1. surface reaction SiH₂I₂_ad → SiHI₂_ad + H_ad on Si-terminated Mo₃Si(110) in the presence of 8.9 coadsorbed Cl per nm², surface cell area 1.35 nm²: harmonic transition-state theory on r2SCAN+rVV10//rev-vdW-DF2 (remark: the same calculation in rev-vdW-DF2 missed its lab check on clean surfaces' barriers; it may split as it lands; the barrier may be too high, as the path starts above the reactants' lowest state; the surface itself rearranges; the layer rearranges into a higher form than its reference, and a lower one may exist) base-10 logarithm of the forward reaction rate constant in s⁻¹ at 200 °C -16.2, base-10 logarithm of the forward reaction rate constant in s⁻¹ at 300 °C -11.3, base-10 logarithm of the forward reaction rate constant in s⁻¹ at 400 °C -7.9
2. surface reaction CH₃CCHC(CH₂)O* → CH₂CCHC(CH₂)O* + H* over η2-CuAl(001) (Al/Cu termination, b < c < a setting): harmonic transition-state theory on RPBE//rev-vdW-DF2 base-10 logarithm of the forward reaction rate constant in s⁻¹ at 200 °C -3.4, base-10 logarithm of the forward reaction rate constant in s⁻¹ at 300 °C -0.7, base-10 logarithm of the forward reaction rate constant in s⁻¹ at 400 °C 1.2, log10 of the backward rate constant in site⁻¹ s⁻¹ at 300 °C and unit coverages 4.7
3. the reaction Si3H8* → SiH3SiHSiH3* + H* on Ni/Si-terminated NiSi(111) precovered with 8.6 CO per nm², 1.16 nm² cell: harmonic transition-state theory on rev-vdW-DF2 (remark: this method missed its lab check on clean surfaces' barriers; the surface itself rearranges; the barrier may be too high, as the path starts above the reactants' lowest state; the layer rearranges into a higher form than its reference, and a lower one may exist) base-10 logarithm of the forward reaction rate constant in s⁻¹ at 200 °C -7.2, base-10 logarithm of the forward reaction rate constant in s⁻¹ at 300 °C -4.1, base-10 logarithm of the forward reaction rate constant in s⁻¹ at 400 °C -1.9
4. the reaction CH3CHCH2N(CH3)CH3* → CH3CHCHN(CH3)CH3* + H* on Al/Cu-terminated θ-CuAl2(101): harmonic transition-state theory on optB88-vdW//rev-vdW-DF2 (remark: the same calculation in rev-vdW-DF2 missed its lab check on barriers) base-10 logarithm of the forward reaction rate constant in s⁻¹ at 200 °C 3.6, base-10 logarithm of the forward reaction rate constant in s⁻¹ at 300 °C 5.5, base-10 logarithm of the forward reaction rate constant in s⁻¹ at 400 °C 6.9, log10 of the backward rate constant in site⁻¹ s⁻¹ at 300 °C and unit coverages 7.1
5. C₂H₄_ad → 2 CH₂_ad on Ir(100): harmonic transition-state theory on rev-vdW-DF2 (remark: this method missed its lab check on barriers) base-10 logarithm of the forward reaction rate constant in s⁻¹ at 200 °C 1.7, base-10 logarithm of the forward reaction rate constant in s⁻¹ at 300 °C 3.7, base-10 logarithm of the forward reaction rate constant in s⁻¹ at 400 °C 5.1, log10 of the backward rate constant in site⁻¹ s⁻¹ at 300 °C and unit coverages 3.1, log10 of the reaction probability per incident gas molecule at 300 °C 0.0
6. surface reaction H₂O(ads) + F(ads) → HF(ads) + OH(ads) on Ru(0001) bearing 11.8 preadsorbed F per nm², surface cell area 1.02 nm²: harmonic transition-state theory on optB88-vdW//rev-vdW-DF2 (remark: the same calculation in rev-vdW-DF2 missed its lab check on clean surfaces' barriers) lg(k_f/s⁻¹) at 200 °C, site-normalised, unit coverages 2.4, lg(k_f/s⁻¹) at 300 °C, site-normalised, unit coverages 4.2, lg(k_f/s⁻¹) at 400 °C, site-normalised, unit coverages 5.5
7. NH₃* → NH₂* + H* on Mo(321) precovered with 14.4 NH/nm², surface cell area 1.11 nm²: harmonic transition-state theory on optB88-vdW//rev-vdW-DF2 (remark: the same calculation in rev-vdW-DF2 missed its lab check on clean surfaces' barriers; the search may have missed a lower arrangement of the layer) base-10 logarithm of the forward reaction rate constant in s⁻¹ at 200 °C 8.1, base-10 logarithm of the forward reaction rate constant in s⁻¹ at 300 °C 8.9, base-10 logarithm of the forward reaction rate constant in s⁻¹ at 400 °C 9.4, log10 of the backward rate constant in site⁻¹ s⁻¹ at 300 °C and unit coverages -2.9
8. Cl loss from adsorbed AlCl₃ to give AlCl₂* and Cl* on the Al/Rh termination of RhAl(110) in the presence of preadsorbed Rh (15.8 atoms nm⁻²), surface cell area 1.01 nm²: harmonic transition-state theory on optB88-vdW//rev-vdW-DF2 (remark: the same calculation in rev-vdW-DF2 missed its lab check on clean surfaces' barriers; an adsorbed state may be short-lived; may be too fast, as any rise to the separated fragments isn't counted) base-10 logarithm of the forward reaction rate constant in s⁻¹ at 200 °C 11.4, base-10 logarithm of the forward reaction rate constant in s⁻¹ at 300 °C 11.6, base-10 logarithm of the forward reaction rate constant in s⁻¹ at 400 °C 11.8
9. elementary step C2* → 2C* on aluminum-terminated NiAl(100): harmonic transition-state theory on RPBE//rev-vdW-DF2 (remark: the saddle has no imaginary mode on a rigid slab) base-10 logarithm of the forward reaction rate constant in s⁻¹ at 200 °C -9.2, base-10 logarithm of the forward reaction rate constant in s⁻¹ at 300 °C -5.3, base-10 logarithm of the forward reaction rate constant in s⁻¹ at 400 °C -2.5, log10 of the backward rate constant in site⁻¹ s⁻¹ at 300 °C and unit coverages -14.8
10. reaction Al(CH3)2Cl* → Al(CH3)Cl* + CH3* on Al-terminated γ-TiAl(110) precovered with 7.3 Br per nm², surface cell area 1.37 nm²: harmonic transition-state theory on optB88-vdW//rev-vdW-DF2 (remark: the same calculation in rev-vdW-DF2 missed its lab check on clean surfaces' barriers; the surface itself rearranges; the layer has a lower arrangement that the search missed; the barrier may be too high, as the path starts above the reactants' lowest state; may include a further rebuilding of the surface; may be too fast, as any rise to the separated fragments isn't counted) base-10 logarithm of the forward reaction rate constant in s⁻¹ at 200 °C 1.1, base-10 logarithm of the forward reaction rate constant in s⁻¹ at 300 °C 2.8, base-10 logarithm of the forward reaction rate constant in s⁻¹ at 400 °C 4.1
11. the reaction Al(CH3CH(CH2)CH3)F* → AlF* + CH3CH(CH2)CH3* on Al-terminated D023-ZrAl3(110): harmonic transition-state theory on rev-vdW-DF2 (remark: this method missed its lab check on barriers) base-10 logarithm of the forward reaction rate constant in s⁻¹ at 200 °C 6.5, base-10 logarithm of the forward reaction rate constant in s⁻¹ at 300 °C 7.6, base-10 logarithm of the forward reaction rate constant in s⁻¹ at 400 °C 8.4, log10 of the backward rate constant in site⁻¹ s⁻¹ at 300 °C and unit coverages 11.4
12. reaction SiH3N(CH3)2* → N(CH3)2* + SiH3* on Si-terminated MnP-type RhSi(011) (axes b < a < c) precovered with 3.8 PF3 per nm², surface cell area 1.58 nm²: harmonic transition-state theory on RPBE//rev-vdW-DF2 (remark: the layer rearranges into a higher form than its reference, and a lower one may exist; an adsorbed state may be short-lived; it may split as it lands; the barrier may be far too high, as the path may not begin at the reactant's lowest pose; only an estimate, as no saddle converged; may be too fast, as any rise to the separated fragments isn't counted; the reactant is unbound in this method, so this means little) base-10 logarithm of the forward reaction rate constant in s⁻¹ at 200 °C 9.2, base-10 logarithm of the forward reaction rate constant in s⁻¹ at 300 °C 9.9, base-10 logarithm of the forward reaction rate constant in s⁻¹ at 400 °C 10.3
13. decomposition of adsorbed RhCl(PF₃)₂ to adsorbed RhCl(PF₃) and adsorbed PF₃ on Rh(111) with 15.9 preadsorbed Zn atoms per nm², surface cell area 1.57 nm²: harmonic transition-state theory on r2SCAN+rVV10//rev-vdW-DF2 (remark: the same calculation in rev-vdW-DF2 missed its lab check on clean surfaces' barriers; it may split as it lands; no saddle was found on the path; the slab's lower magnetic state isn't used; may be too fast, as any rise to the separated fragments isn't counted) base-10 logarithm of the forward reaction rate constant in s⁻¹ at 200 °C -1.1, base-10 logarithm of the forward reaction rate constant in s⁻¹ at 300 °C 1.8, base-10 logarithm of the forward reaction rate constant in s⁻¹ at 400 °C 3.8
14. reaction HfH(cyclo[CCHCHCHCH])Cp(NH)* → HfHCp(NH)* + cyclo[CCHCHCHCH]* on Hf/N-terminated HfN(100): harmonic transition-state theory on r2SCAN+rVV10//rev-vdW-DF2 (remark: the same calculation in rev-vdW-DF2 missed its lab check on barriers; only an estimate, as no saddle converged) base-10 logarithm of the forward reaction rate constant in s⁻¹ at 200 °C -3.3, base-10 logarithm of the forward reaction rate constant in s⁻¹ at 300 °C -0.6, base-10 logarithm of the forward reaction rate constant in s⁻¹ at 400 °C 1.4, log10 of the backward rate constant in site⁻¹ s⁻¹ at 300 °C and unit coverages 4.3
15. the reaction Al(N(CH3)2)(Cp)* → Al(N(CH3)2)* + (Cp)* on Al/Co-terminated CoAl(110): harmonic transition-state theory on rev-vdW-DF2 (remark: this method missed its lab check on barriers; an adsorbate's ring lies on the surface, and has nearly left its metal) base-10 logarithm of the forward reaction rate constant in s⁻¹ at 200 °C 9.2, base-10 logarithm of the forward reaction rate constant in s⁻¹ at 300 °C 10.0, base-10 logarithm of the forward reaction rate constant in s⁻¹ at 400 °C 10.6
16. the reaction cyclo[C(CHCH)CHCHCHCH]* → cyclo[C(CHC)CHCHCHCH]* + H* on Al-terminated Ni2Al3(10-11): harmonic transition-state theory on optB88-vdW//rev-vdW-DF2 (remark: the same calculation in rev-vdW-DF2 missed its lab check on barriers) base-10 logarithm of the forward reaction rate constant in s⁻¹ at 200 °C 4.4, base-10 logarithm of the forward reaction rate constant in s⁻¹ at 300 °C 6.0, base-10 logarithm of the forward reaction rate constant in s⁻¹ at 400 °C 7.1, log10 of the backward rate constant in site⁻¹ s⁻¹ at 300 °C and unit coverages 2.6
17. dissociation of adsorbed NHN into adsorbed N₂ and H on Pt(111): harmonic transition-state theory on RPBE//rev-vdW-DF2 (remark: the saddle is mainly another motion than the bond's breaking) base-10 logarithm of the forward reaction rate constant in s⁻¹ at 200 °C 7.9, base-10 logarithm of the forward reaction rate constant in s⁻¹ at 300 °C 9.0, base-10 logarithm of the forward reaction rate constant in s⁻¹ at 400 °C 9.7, log10 of the backward rate constant in site⁻¹ s⁻¹ at 300 °C and unit coverages -3.8
18. elementary step SiCl₄* → SiCl₃* + Cl* on NbSi₂(101̄2) (Si termination) with CH₃ pre-adsorbed at 6.5 per nm², surface cell area 1.53 nm²: harmonic transition-state theory on RPBE//rev-vdW-DF2 (remark: the surface itself rearranges; the barrier may be too high, as the path starts above the reactants' lowest state; may include a further rebuilding of the surface; the barrier may be too low, as DFT didn't follow the whole path; may be too fast, as any rise to the separated fragments isn't counted; the reactant is unbound in this method, so this means little) base-10 logarithm of the forward reaction rate constant in s⁻¹ at 200 °C -7.1, base-10 logarithm of the forward reaction rate constant in s⁻¹ at 300 °C -3.6, base-10 logarithm of the forward reaction rate constant in s⁻¹ at 400 °C -1.0
19. bond scission in CH₂* yielding CH* + H* on Si-terminated HfSi(210) (axes chosen so that b < c < a): harmonic transition-state theory on rev-vdW-DF2 (remark: this method missed its lab check on barriers) base-10 logarithm of the forward reaction rate constant in s⁻¹ at 200 °C 3.9, base-10 logarithm of the forward reaction rate constant in s⁻¹ at 300 °C 5.5, base-10 logarithm of the forward reaction rate constant in s⁻¹ at 400 °C 6.6, log10 of the backward rate constant in site⁻¹ s⁻¹ at 300 °C and unit coverages 6.9
20. the reaction Co(CO)3(NO)* → Co(CO)3* + NO* on Co/Si-terminated CoSi(100) precovered with 20.5 Co per nm², 1.17 nm² cell: harmonic transition-state theory on RPBE//rev-vdW-DF2 (remark: an adsorbed state may be short-lived; it may split as it lands; may be too fast, as any rise to the separated fragments isn't counted) base-10 logarithm of the forward reaction rate constant in s⁻¹ at 200 °C 12.6, base-10 logarithm of the forward reaction rate constant in s⁻¹ at 300 °C 12.8, base-10 logarithm of the forward reaction rate constant in s⁻¹ at 400 °C 12.9
21. the reaction cyclo[C(CCH3)CHCHCHCH]* → cyclo[C(CCH2)CHCHCHCH]* + H* on Co/Si-terminated CoSi2(110): harmonic transition-state theory on optB88-vdW//rev-vdW-DF2 (remark: the same calculation in rev-vdW-DF2 missed its lab check on barriers; the surface itself rearranges) base-10 logarithm of the forward reaction rate constant in s⁻¹ at 200 °C 2.7, base-10 logarithm of the forward reaction rate constant in s⁻¹ at 300 °C 4.4, base-10 logarithm of the forward reaction rate constant in s⁻¹ at 400 °C 5.6
22. elementary step SiH₄* → SiH₃* + H* on the Si-precovered (15.8 per nm²) Si-terminated PtSi(011) surface, axes b < a < c, surface cell area 1.58 nm²: harmonic transition-state theory on RPBE//rev-vdW-DF2 (remark: the search may have missed a lower arrangement of the layer; the reactant is unbound in this method, so this means little) base-10 logarithm of the forward reaction rate constant in s⁻¹ at 200 °C 5.4, base-10 logarithm of the forward reaction rate constant in s⁻¹ at 300 °C 6.4, base-10 logarithm of the forward reaction rate constant in s⁻¹ at 400 °C 7.1
23. reaction Al(CH3)2Cl* → Al(CH3)2* + Cl* on Al-terminated RuAl(100) precovered with 1.9 chd per nm², 1.61 nm² cell, chd: 1,3-cyclohexadiene: harmonic transition-state theory on optB88-vdW//rev-vdW-DF2 (remark: the same calculation in rev-vdW-DF2 missed its lab check on clean surfaces' barriers; may be too fast, as any rise to the separated fragments isn't counted) base-10 logarithm of the forward reaction rate constant in s⁻¹ at 200 °C 7.3, base-10 logarithm of the forward reaction rate constant in s⁻¹ at 300 °C 8.3, base-10 logarithm of the forward reaction rate constant in s⁻¹ at 400 °C 9.0, log10 of the reactive sticking probability at 300 °C, assuming no blocking by the layer 0.0
24. TaBr* → Ta* + Br* on Al-terminated Al₃Ta(110) with 2.9 I/nm² precoverage, surface cell area 1.4 nm²: harmonic transition-state theory on r2SCAN+rVV10//rev-vdW-DF2 (remark: the same calculation in rev-vdW-DF2 missed its lab check on clean surfaces' barriers; an adsorbed state may be short-lived) base-10 logarithm of the forward reaction rate constant in s⁻¹ at 200 °C 8.4, base-10 logarithm of the forward reaction rate constant in s⁻¹ at 300 °C 9.2, base-10 logarithm of the forward reaction rate constant in s⁻¹ at 400 °C 9.7, log10 of the backward rate constant in site⁻¹ s⁻¹ at 300 °C and unit coverages 10.3
25. reaction MoCp2* → Mo(cyclo[CCHCHCHCH])(Cp)* + H* on Si-terminated Mo5Si3(110): harmonic transition-state theory on r2SCAN+rVV10//rev-vdW-DF2 (remark: the same calculation in rev-vdW-DF2 missed its lab check on barriers) base-10 logarithm of the forward reaction rate constant in s⁻¹ at 200 °C 10.3, base-10 logarithm of the forward reaction rate constant in s⁻¹ at 300 °C 10.9, base-10 logarithm of the forward reaction rate constant in s⁻¹ at 400 °C 11.2, log10 of the backward rate constant in site⁻¹ s⁻¹ at 300 °C and unit coverages 3.0
26. reaction TiCp2(NH)* → TiCp2* + NH* on N/Ti-terminated TiN(100): harmonic transition-state theory on rev-vdW-DF2 (remark: this method missed its lab check on barriers) base-10 logarithm of the forward reaction rate constant in s⁻¹ at 200 °C -12.5, base-10 logarithm of the forward reaction rate constant in s⁻¹ at 300 °C -7.9, base-10 logarithm of the forward reaction rate constant in s⁻¹ at 400 °C -4.7, log10 of the backward rate constant in site⁻¹ s⁻¹ at 300 °C and unit coverages 10.5
27. CH₂CC* dissociation into CH₂* and C2* on the Si/Ti-terminated Ti₅Si₃(0001) surface: harmonic transition-state theory on RPBE//rev-vdW-DF2 (remark: the program warned about an electronic state) base-10 logarithm of the forward reaction rate constant in s⁻¹ at 200 °C 1.6, base-10 logarithm of the forward reaction rate constant in s⁻¹ at 300 °C 3.6, base-10 logarithm of the forward reaction rate constant in s⁻¹ at 400 °C 4.9
28. reaction Si3H8* → SiH3SiH2* + SiH3* on Si-terminated C54-TiSi2(111) precovered with 3.9 (Cp) per nm², surface cell area 1.82 nm²: harmonic transition-state theory on rev-vdW-DF2 (remark: this method missed its lab check on clean surfaces' barriers; it may split as it lands; the layer has a lower arrangement that the search missed; the saddle has no imaginary mode on a rigid slab; the layer rearranges into a higher form than its reference, and a lower one may exist; DFT didn't follow the whole path) base-10 logarithm of the forward reaction rate constant in s⁻¹ at 200 °C -14.2, base-10 logarithm of the forward reaction rate constant in s⁻¹ at 300 °C -10.1, base-10 logarithm of the forward reaction rate constant in s⁻¹ at 400 °C -7.2
29. reaction MoI* → Mo* + I* on Mo/Si-terminated tetragonal MoSi2(110): harmonic transition-state theory on RPBE//rev-vdW-DF2 base-10 logarithm of the forward reaction rate constant in s⁻¹ at 200 °C 5.3, base-10 logarithm of the forward reaction rate constant in s⁻¹ at 300 °C 6.6, base-10 logarithm of the forward reaction rate constant in s⁻¹ at 400 °C 7.5, log10 of the backward rate constant in site⁻¹ s⁻¹ at 300 °C and unit coverages 11.5